First-principles data

SrMgAu2Si2 in P-3m1, trigonal was studied in BLYP+SOC (remark: doubtful: it includes the strain energy of another functional's geometry), where its formation enthalpy equals -0.46 eV atom⁻¹.
Within TM, Mg3CdZn2O6 in P3m1, trigonal (remark: doubtful: it includes the strain energy of another functional's geometry) is found to have a formation enthalpy of -1.97 eV atom⁻¹.
Within DFT-r2SCAN, Mg2Ge4S3Se3 in Cm is found to have a formation enthalpy of -0.59 eV atom⁻¹.
Cr2Pt in Fd-3m, cubic was studied in DFT-r2SCAN, where its formation enthalpy equals 0.11 eV atom⁻¹.
Within DFT-HSE06, Cd4HgSTe4 in R3m, rhombohedral is found to have a formation enthalpy of -0.54 eV atom⁻¹.
ZrMoS4 in Pm, monoclinic was studied in DFT (LDA) (remark: doubtful: it includes the strain energy of another functional's geometry), where its formation enthalpy equals -1.19 eV atom⁻¹.
Within DFT-r2SCAN, NiCoAl in Cmcm, orthorhombic is found to have a formation enthalpy of -0.41 eV atom⁻¹.
Ag2AlGaS4 in I-4, tetragonal was studied in OFR2, where its formation enthalpy equals -0.71 eV atom⁻¹.
CaCdAg4 in F-43m, cubic was studied in DFT (LDA), where its formation enthalpy equals -0.22 eV atom⁻¹.
Within DFT (LDA), LaZnSi in I41md, tetragonal (remark: doubtful: it includes the strain energy of another functional's geometry) is found to have a formation enthalpy of -0.63 eV atom⁻¹.
Within DFT-r2SCAN, Al4GaP3Se3 in Pmm2 is found to have a formation enthalpy of -0.82 eV atom⁻¹.
Ti2TaAlC2 in P63mc, hexagonal was studied in DFT-HSE06, where its formation enthalpy equals -0.89 eV atom⁻¹.